Task: estimate the r2SCAN-D4/SMD//B3LYP-D4 result for the aqueous cleavage of the Si-O bond of Si(CH3)(OH)2-OSiH3 (a cluster model of a low-k organosilicate) by water (helped by acetic acid) (3 additional explicit waters, etchant concentration 1 mol/L, associative mechanism, alternative to the lowest-energy path located) (remark: this method missed its lab check).
Answer: Gibbs free energy barrier at 25 °C (largest rise from the reactants or any preceding minimum) 82.7 kJ mol⁻¹